* Si(001)-(2×1):Cl surface, apart from the reacting sites, reaction H* + H* → H2(g) (recombinative desorption) at the two atoms of one dimer (Si-H and Ge-H), 2.36 nm² slab cell: ωB97M-V//r²SCAN+rVV10 (remark: r2SCAN+rVV10 missed its lab check on barriers; a higher saddle may lie on the way; other bonds change too; the surface rearranged as it relaxed) activation barrier 2.50 eV, reverse barrier (from the adsorbed products) 0.64 eV
* H/4H-SiC(0001) at a coverage of one H on every surface Si site, etch step (*C)3SiH + HCl(g) → (*C)2SiHCl + *CH (HCl breaking the Si-C back bond), periodic slab with a lateral area of 0.98 nm²: rev-vdW-DF2//r²SCAN+rVV10 (remark: r2SCAN+rVV10 missed its lab check on barriers; on the hexagonally stacked one of this polytype's two terraces) activation barrier (from the adsorbed state) 2.57 eV, transition-state energy (relative to the separated reactants) 2.45 eV, reverse barrier 1.31 eV, overall barrier (largest rise from any state to a later one) 2.57 eV